Ti2ZrNbN4 [P4/mmm, no. 123]
functional: r2SCAN
density of states within about 0.2 eV of the Fermi energy: 0.393 states/eV per atom

Rh3Ag [P4/mmm]
functional: PBE
density of states within about 0.2 eV of the Fermi energy: 1.089 states/eV per atom
average electron speed at the Fermi level: 3.747 10⁵ m/s

γ-CuTi-type AgZr, +3.6% uniaxial strain along [110], other dimensions held
functional: r2SCAN
density of states within about 0.2 eV of the Fermi energy: 0.555 states/eV per atom
average electron speed at the Fermi level: 4.682 10⁵ m/s
unscreened plasma energy averaged over polarisation directions: 4.277 eV
⟨ρλ⟩ (orientational average): 14.25 10⁻¹⁶ Ω m²
strain energy Es: 14.52 meV atom⁻¹
σ (uniaxial, tension positive): 6.222 GPa

indium(II) telluride (InTe) [Fm-3m, no. 225]
functional: r2SCAN
density of states within about 0.2 eV of the Fermi energy: 0.485 states/eV per atom
average electron speed at the Fermi level: 9.358 10⁵ m/s

AuY [Pm-3m, no. 221], on the lattice of YRh
functional: r2SCAN
density of states within about 0.2 eV of the Fermi energy: 0.525 states/eV per atom
average electron speed at the Fermi level: 6.919 10⁵ m/s
unscreened plasma energy averaged over polarisation directions: 6.044 eV
⟨ρλ⟩ (orientational average): 10.46 10⁻¹⁶ Ω m²

rock-salt ZrC [Fm-3m], at 4 GPa
functional: r2SCAN
density of states within about 0.2 eV of the Fermi energy: 0.134 states/eV per atom
unscreened plasma energy averaged over polarisation directions: 3.215 eV
⟨ρλ⟩ (orientational average): 32.96 10⁻¹⁶ Ω m²

MoNb2N3 [P-6m2, no. 187]
functional: r2SCAN
density of states within about 0.2 eV of the Fermi energy: 0.368 states/eV per atom

ordered Ta0.5Nb0.5N [P4/mmm, no. 123], on the lattice of TaNbC2
functional: r2SCAN
density of states within about 0.2 eV of the Fermi energy: 0.484 states/eV per atom
unscreened plasma energy averaged over polarisation directions: 9.808 eV
free-carrier plasma energy in the ab plane: 9.976 eV
intraband plasma frequency ωp (E ∥ c): 9.463 eV
⟨ρλ⟩ (orientational average): 5.010 10⁻¹⁶ Ω m²
(ρλ)_ab: 4.858 10⁻¹⁶ Ω m²